Calculated properties

Calculations on hexagonal GaV2C in P63/mmc ((0001) in-plane biaxial strain of +1.5%) with DFT (PBEsol) yield a volume of 11.8 A^3/atom.
Calculations on tetragonal K2Cs2OAt2 in I4/mmm with HSE12s+SOC yield a volume of 42.9 A^3/atom.